Calculated properties

Compound, Space group, System, Method, Mean surface energy [J/m²], Mean tensile surface stress averaged over directions [N/m]
NiSbTe, "Pmn2₁, No. 31", "(010) slab, Ni-terminated, with Te beneath and, on the other side, Sb-terminated, with Sb beneath", r²SCAN, 0.32, -0.4